{"formula": "trigonal In3NP2", "sg": "P3m1, No. 156", "xc": "PBEsol", "E_form [eV/atom]": 0.01}
{"formula": "BS", "sg": "P-3m1", "xc": "PBEsol+D3", "elastic constant C33 [GPa]": 42.59, "elastic constant C44 [GPa]": 7.78, "ν (Hill average)": 0.218}